bare (111)-oriented aluminum surface, ordered monolayer of the thiol C11H22S (R-SH → RS* + ½ H2, R = undec-10-enyl), 3.63 molecules per square nanometre, with 1 in the computational cell; BEEF-vdW on rev-vdW-DF2 geometries (remark: this kind of calculation missed its lab check; such changes were mostly too negative; a thicker slab binds a little more weakly); ΔΦ: -0.51 eV